First-principles data

Formula, Space group, System, Theory, Remark, Result
4H-SiC, -, "vacancy-assisted diffusion of substitutional phosphorus on silicon sites, path: the lowest for long-range travel within one plane, charge -2", r²SCAN, a rival form or path lies close; not checked against measurements, migration volume (positive if pressure raises the barrier) -0.5 Å^3
monoclinic ZrO2, -, "interstitial gallium (Ga_i) diffusion, path: the lowest for long-range travel within one plane, charge +3", HSE, a rival form or path lies close; not checked against measurements, migration volume (positive if pressure raises the barrier) 5.2 Å^3; slope of migration energy vs. tensile biaxial strain in the (001) plane -86 meV/%; strain derivative of the migration barrier for uniaxial stress along [100] (tensile strain positive) 39 meV/%
diamond-cubic Ge, #227, "vacancy-assisted diffusion of substitutional tellurium on germanium sites, path: the lowest for long-range travel, charge -2", r²SCAN, this method missed its lab check, "migration volume (positive if pressure raises the barrier) -0.3 Å^3; rate of change of the diffusion barrier with equibiaxial tensile strain in the (001) plane, lowest value over orientations -4 meV/%; highest slope of migration energy vs. tensile biaxial strain in the (001) plane among hop orientations 11 meV/%; lower limit over orientations of the slope of hopping barrier versus tensile strain, uniaxial loading along [110] -29 meV/%; max. dE_m/dε over orientations (uniaxial stress ∥ [110], tensile ε > 0) 27 meV/%"
HfZrO4, Pc, "N migration by the interstitial mechanism, an ordered alloy, path: the lowest for long-range travel along one line, charge -3", r²SCAN, a rival form or path lies close; not checked against measurements, migration volume (positive if pressure raises the barrier) -3.1 Å^3; slope of migration energy vs. tensile biaxial strain in the (001) plane 145 meV/%; strain derivative of the migration barrier for uniaxial stress along [100] (tensile strain positive) 74 meV/%
cubic diamond (C), -, "vacancy-assisted diffusion of substitutional gallium on carbon sites, path: the lowest for long-range travel, charge -2", GGA-PBEsol, depends on the cell's size; the same calculation in r2SCAN missed its lab check, "migration volume (positive if pressure raises the barrier) 5.2 Å^3; rate of change of the diffusion barrier with equibiaxial tensile strain in the (001) plane, lowest value over orientations -451 meV/%; highest slope of migration energy vs. tensile biaxial strain in the (001) plane among hop orientations 137 meV/%; lower limit over orientations of the slope of hopping barrier versus tensile strain, uniaxial loading along [110] -223 meV/%; max. dE_m/dε over orientations (uniaxial stress ∥ [110], tensile ε > 0) 249 meV/%"
diamond cubic Si, #227, "interstitial platinum (Pt_i) diffusion, path: the lowest for long-range travel, charge 0", r²SCAN, an unconfirmed saddle; this method missed its lab check, "migration volume (positive if pressure raises the barrier) -5.6 Å^3; rate of change of the diffusion barrier with equibiaxial tensile strain in the (001) plane, lowest value over orientations 37 meV/%; highest slope of migration energy vs. tensile biaxial strain in the (001) plane among hop orientations 54 meV/%; lower limit over orientations of the slope of hopping barrier versus tensile strain, uniaxial loading along [110] 7 meV/%; max. dE_m/dε over orientations (uniaxial stress ∥ [110], tensile ε > 0) 43 meV/%"
monoclinic HfO2, P21/c, "C migration by the interstitial mechanism, path: the lowest for long-range travel within one plane, charge -2", r²SCAN, a rival form or path lies close; not checked against measurements, migration volume (positive if pressure raises the barrier) 0.2 Å^3; slope of migration energy vs. tensile biaxial strain in the (001) plane 104 meV/%; strain derivative of the migration barrier for uniaxial stress along [100] (tensile strain positive) 58 meV/%
beta-Ga2O3, C2/m, "Ni migration by the interstitial mechanism, path: the lowest for long-range travel along one line, charge +1", r²SCAN, a rival form or path lies close; not checked against measurements, migration volume (positive if pressure raises the barrier) -0.4 Å^3